First-principles data

Compound & Case & Functional & Remark & Result \\
\hline
amorphous multicomponent oxide with In, Ga and Zn cations in a mole ratio of 5:1:3 & O atom (bonded to 2 In and 1 Ga; 2.03 Å from the defect) at interstitial H (charge +1; as a hydroxyl; nearest metals Zn at 2.6 Å, In at 2.6 Å, In at 2.7 Å, In at 2.7 Å and In at 2.8 Å) & LAK on r2SCAN geometries & such values missed their lab check; a learned potential made the glass & quadrupole coupling C_Q of ¹⁷O 4.45 MHz \\
amorphous multicomponent oxide with In, Ga and Zn cations in a mole ratio of 2:1:3 & O atom (bonded to 1 In, 1 Ga and 2 Zn at 1.85 to 2.26 Å), pristine structure from quench run 6 & LAK on r2SCAN geometries & such values missed their lab check; a learned potential made the glass; the sign means little, as η is near 1 & quadrupole coupling C_Q of ¹⁷O 2.02 MHz \\
amorphous In-Zn oxide (In:Zn = 1:2) & O atom (bonded to 1 In and 3 Zn; 2.79 Å from the defect) at an O vacancy (charge +2; the missing O was bonded to 1 In and 3 Zn; nearest metals Zn at 1.6 Å, Zn at 2.2 Å, Zn at 2.2 Å, In at 3.2 Å and In at 3.3 Å) & HSE06 on r2SCAN geometries & such values missed their lab check; a learned potential made the glass; includes a lasting rearrangement of the glass & quadrupole coupling C_Q of ¹⁷O -2.58 MHz \\
amorphous Ga-Zn-O with Ga:Zn = 1:1 & O atom (bonded to 2 Ga and 1 Zn; 2.69 Å from the defect) at an O vacancy (charge +2; the missing O was bonded to 2 Ga and 1 Zn; nearest metals Ga at 1.9 Å, Zn at 2.0 Å, Ga at 2.7 Å, Ga at 3.3 Å and Zn at 3.4 Å) & HSE06 on r2SCAN geometries & such values missed their lab check; a learned potential made the glass & quadrupole coupling C_Q of ¹⁷O -5.52 MHz \\
amorphous InGaZnO4 cooled from the melt at 270 K/ps & O atom (bonded to 3 In and 1 Zn; to 4 In and 1 Zn without the defect; 3.03 Å from the defect) at an O vacancy with one H 3.5 Å away (charge -1; as H on metal; the missing O was bonded to 1 In and 3 Zn; the metals nearest to the vacant site are In at 1.6 Å, In at 1.8 Å, Zn at 2.0 Å, Zn at 3.6 Å and In at 3.9 Å) & DFT (r2SCAN) & such values missed their lab check; a learned potential made the glass; metals trap two of the electrons, and in HSE06 such forms are almost never as stable as charge +1; includes a lasting rearrangement of the glass & quadrupole coupling C_Q of ¹⁷O 3.95 MHz; field-gradient asymmetry η 0.78 \\
amorphous In-Ga-O with In:Ga = 1:5 & O atom (bonded to 4 Ga; 3.86 Å from the defect) at interstitial H (charge -1; as a hydroxyl; nearest metals Ga at 2.2 Å, In at 2.6 Å, Ga at 2.8 Å, Ga at 2.8 Å and Ga at 3.1 Å) & HSE06 on r2SCAN geometries & such values missed their lab check; a learned potential made the glass; metals trap two of the electrons, and in HSE06 such forms are almost never as stable as charge +1; includes a lasting rearrangement of the glass & quadrupole coupling C_Q of ¹⁷O -2.55 MHz \\
amorphous Ga-Zn-O with Ga:Zn = 1:5 & O atom (neighbours Ga at 1.78 Å (which has 4 O), Ga at 1.79 Å (4 O); 3.28 Å from the defect) at an O vacancy holding one H (charge -1; as H on metal; the missing O was bonded to 2 Ga and 1 Zn; nearest metals Ga at 1.6 Å, Zn at 2.0 Å, Ga at 2.9 Å, Zn at 3.0 Å and Zn at 3.3 Å) & LAK on r2SCAN geometries & such values missed their lab check; a learned potential made the glass; metals trap two of the electrons, and in HSE06 such forms are almost never as stable as charge +1 & quadrupole coupling C_Q of ¹⁷O -5.06 MHz; field-gradient asymmetry η 0.77 \\
amorphous In-Zn-O with In:Zn = 2:1 & O atom (bonded to 4 In; 3.03 Å from the defect) at interstitial H (charge -1; as a hydroxyl; nearest metals Zn at 2.5 Å, In at 2.5 Å, Zn at 2.5 Å, In at 2.9 Å and Zn at 3.1 Å) & HSE06 on r2SCAN geometries & such values missed their lab check; a learned potential made the glass; it may ionize in a larger cell; metals trap two of the electrons, and in HSE06 such forms are almost never as stable as charge +1 & quadrupole coupling C_Q of ¹⁷O 1.46 MHz \\